Simulation summary

With GGA-PBEsol, we obtain for the jump of one solute Ru atom into a neighboring Rh vacancy in Rh in Fm-3m (2.69 Å jump with fractional vector 0, 0.5, 0.5) (remark: not checked against measurements; not relaxed in its magnetic state) an energy barrier of 2.38 eV.
With RPBE, we obtain for the jump of one solute Mg atom into a neighboring Ir vacancy in Ir in Fm-3m (2.72 Å jump with fractional vector 0, 0.5, 0.5) (remark: not checked against measurements) an energy barrier of 0.67 eV.
Calculations on the exchange of a solute Zn atom with a neighboring Ag vacancy in metallic silver in Fm-3m (2.9 Å jump with fractional vector 0, 0.5, 0.5) with GGA-PBEsol (remark: not checked against measurements) yield an energy barrier of 0.45 eV.
Calculations on the exchange of a solute Si atom with a neighboring Nb vacancy in columbium in Im-3m (2.86 Å jump with fractional vector 0.5, 0.5, 0.5) with RPBE (remark: not checked against measurements) yield an energy barrier of 0.66 eV.
Calculations on the jump of one host Al atom into a neighboring Al vacancy in Pd2Al3 in P-3m1 (2.86 Å jump with fractional vector 0.33, 0.67, -0.29, from the 2d Al site to an equivalent one) with GGA-PBEsol (remark: not checked against measurements) yield an energy barrier of 0.68 eV.
With RPBE, we obtain for a single Sc self-diffusion hop by the vacancy mechanism in AlSc in Pm-3m (3.37 Å jump with fractional vector 1, 0, 0) (remark: not checked against measurements; may depend on the cell's size; the crystal distorts easily, so it may depend on the cell) an energy barrier of 1.31 eV.
With GGA-PBEsol, we obtain for a single Si self-diffusion hop by the vacancy mechanism in calcium disilicide in R-3m (3.87 Å jump with fractional vector 0, 1, 0, from the 6c Si site whose nearest neighbor is Si at 2.38 Å to an equivalent one) (remark: not checked against measurements; may depend on the cell's size) an energy barrier of 2.29 eV.
Calculations on the exchange of a solute Ta atom with a neighboring Ru vacancy in elemental ruthenium in P63/mmc (2.7 Å jump with fractional vector 1, 1, 0) with r²SCAN (remark: not checked against measurements) yield an energy barrier of 1.64 eV.
Calculations on a single Rh self-diffusion hop by the vacancy mechanism in Rh2Si in Pnma (2.77 Å jump with fractional vector 0.32, -0.5, 0.13, from the 4c Rh site whose nearest neighbor is Si at 2.47 Å to the 4c Rh site whose nearest neighbor is Si at 2.39 Å) with GGA-PBEsol (remark: not checked against measurements) yield an energy barrier of 1.01 eV and an energy barrier of the reverse jump of 0.98 eV.
Calculations on the exchange of a solute In atom with a neighboring Mo vacancy in molybdenum in Im-3m (2.73 Å jump with fractional vector 0.5, 0.5, 0.5) with RPBE (remark: not checked against measurements) yield an energy barrier of 0.42 eV.
Calculations on a single Al self-diffusion hop by the vacancy mechanism in AlOs in Pm-3m (3 Å jump with fractional vector 1, 0, 0) with RPBE (remark: not checked against measurements) yield an energy barrier of 2.26 eV.
With r²SCAN, we obtain for a single Pd self-diffusion hop by the vacancy mechanism in dipalladium silicide in P-62m (2.85 Å jump with fractional vector 0.26, 0.39, 0.5, from the 3f Pd site to the 3g Pd site) (remark: not checked against measurements; the crystal distorts easily, so it may depend on the cell; may depend on the cell's size; another atom leaves its site on the way) an energy barrier of 0.86 eV and an energy barrier of the reverse jump of 0.85 eV.